Calculated properties

r²SCAN predicts that a defect pair of gallium on the silicon site and an interstitial hydrogen atom in quartz (silicon dioxide) (P3$_{2}$21, trigonal) (net spin 1 μB at charge +1 and 0 μB at charge 0) (remark: one charge would lose its carrier to a band; depends on the cell's size; such values missed their lab check) has an effective phonon energy (charge +1, along the +1/0 configuration coordinate) of 22 meV, a relaxation energy (charge 0, from the geometry of charge +1) of 0.46 eV, a Huang Rhys factor (charge 0, from the geometry of charge +1) of 6.9, an effective phonon energy (charge 0, along the +1/0 configuration coordinate) of 30 meV and an emission width at 0 K (electron capture at charge +1) of 0.51 eV. rev-vdW-DF2 predicts that a 6-atom W cluster on Si(111), with one CH3 on each top Si atom (lowest form found, unreacted with the surface) (remark: the same calculation in r2SCAN+rVV10 missed its lab check; rests on an intact structure that is metastable against reacting with the surface) has a binding energy per atom against isolated adatoms (positive if bound) of 4.85 eV, an energy to detach one atom as an isolated adatom of 6.29 eV, an energy to split into adsorbed clusters of 4 and 2 atoms of 7.78 eV and an energy to split into adsorbed clusters of 3 and 3 atoms of 8.08 eV. B3LYP-D4/C-PCM predicts that the first transition state in the aqueous cleavage of the Si-H bond of Si(NH2)3-H (a cluster model of hydrogen-rich nitride or polysilazane) by water (3 further explicit waters, in pure water, associative path; at this point: Si-O forms and H transfer) has a Si-H distance (bond to the leaving group) of 1.488 Å, a magnitude of the imaginary frequency of 98 cm-1, a Si-O distance (forming bond) of 2.458 Å and an angle between the forming bond and the bond to the leaving group of 174 degrees. HSE06-D3(BJ)//r2SCAN+rVV10 gives tricarbonyl(trimethylenemethane)ruthenium adsorbed on a full inhibitor layer of butanethiol (bound by BuSH + OH* → C4H9S* + H2O; 2.7 per nm²), less one molecule per cell, on amorphous TiO$_{2}$ surface bearing 4.1 OH groups per nm² (1.46 nm² cell) (remark: not checked against measurements; one patch of a glass that a learned potential made) a molecular adsorption energy (negative if bound) of -0.69 eV. r²SCAN predicts that an O atom (bonded to 1 Ga and 3 Zn; to 1 Ga and 2 Zn without the defect; 3.81 Å from the defect) at an O vacancy holding one H (charge +1; as H on metal; the missing O was bonded to 1 Ga and 3 Zn; nearest metals Ga at 1.7 Å, Zn at 2.1 Å, Zn at 2.1 Å, Zn at 2.3 Å and Ga at 3.0 Å) in amorphous phase of In-Ga-Zn-O with 1:3:2 cation stoichiometry (remark: not checked against measurements; a learned potential made the glass; without the cell's charged background, about 0.2 eV higher per unit of positive charge; with the core hole its sign may differ) has an initial-state O 1s binding-energy shift (relative to its element's mean in the defect-free film) of -0.10 eV and an initial-state O 1s binding-energy shift (relative to the same atom without the defect) of 0.19 eV. harmonic transition-state theory on RPBE//rev-vdW-DF2 gives the reaction CH2N* → HCN* + H* on Si/Ti-terminated C54-TiSi2(131) (axes a < b < c) (remark: the surface itself rearranges) a log10 of the backward rate constant in s⁻¹ (300 °C, per site at unit coverages) of 9.2. r²SCAN predicts that an extra Al atom in amorphous MoN (relaxed from the largest voids, mean over sites) (remark: not checked against measurements; a learned potential made the glass) has a solution energy (against bulk Al) of -1.18 eV. PBE0-D3(BJ) on r2SCAN+rVV10 geometries gives one CH4 molecule in porous OSG (SiCOH) network of composition Si$_{27}$C$_{18}$O$_{45}$H$_{54}$ with three Si atoms for every two methyl groups (remark: not checked against measurements; the glass is a bond-switching model; in some cells a lower path may be missing, or the top is approximate, as no saddle converged, or one of the path's saddles is unconfirmed, so the barrier may be too low, or the gas only turns or shifts at the saddle, or what the saddle joins is unconfirmed) a barrier to permeation (highest point of the easiest path through the glass, relative to the free gas, median over 5 cells) of -0.16 eV and a barrier to diffusion (highest point of the easiest path through the glass, relative to the lowest site, median over 5 cells) of 0.11 eV. r²SCAN gives an H atom (of a hydroxyl; nearest O at 0.974 and 1.95 Å; its O has In at 2.12 Å (which has 6 O), In at 2.22 Å (5 O)) at interstitial H (charge -1; as a hydroxyl; nearest metals In at 2.4 Å, In at 2.5 Å, Zn at 2.6 Å, Zn at 2.8 Å and Ga at 3.1 Å) in InGaZnO$_{4}$ in a low-density amorphous state at 5.24 g/cm³ (remark: such values missed their lab check, which had only other elements; a learned potential made the glass; metals trap two of the electrons, and in HSE06 such forms are almost never as stable as charge +1; includes a lasting rearrangement of the glass) a quadrupole coupling C_Q of ²H of 0.269 MHz and a field-gradient asymmetry η of 0.08. HSE06 gives H at an interstitial site in a-In$_{2}$O$_{3}$ (mean over samples) (remark: a learned potential made the glass; the activation energy is too high, to judge by measurements) a long-range migration barrier from the deepest site (charge +1) of 1.35 eV. PBEsol gives wurtzite GaN with In on 33.3% of the cation sites ((0001) film at +1% biaxial strain, one quasi-random Ga32In16N48 cell, single domain) (remark: the same calculation in r2SCAN+rVV10 missed its lab check) a piezoelectric constant d33,f of a clamped film (along its normal) of 3.56 pm/V. ωB97M-V//ωB97X-D3(BJ) gives gaseous Ge(SiCl3)Cl3 (name: trichloro(trichlorosilyl)germane) a vertical ionization energy of 10.70 eV.